Calculated properties

1. β-Si3N4(0001) with 6.0 NH2 and 6.0 NH per nm², reaction N-AlMe(NH2)* + NH3 → N-Al(NH2)2* + CH4 (co-reactant's ligand exchange; following N-H* + AlMe3 → N-AlMe2* + CH4 and then N-AlMe2* + NH3 → N-AlMe(NH2)* + CH4; the grafted Al is bonded to one N and two NH2 of the surface), 1.50 nm² cell: transition-state theory on rev-vdW-DF2//r2SCAN+rVV10 (remark: r2SCAN+rVV10 missed its lab check on barriers) lg(k/s⁻¹) for passage over the barrier from the adsorbed state at 300 °C -0.7, lg(k/s⁻¹) for passage over the barrier from the adsorbed state at 400 °C 1.1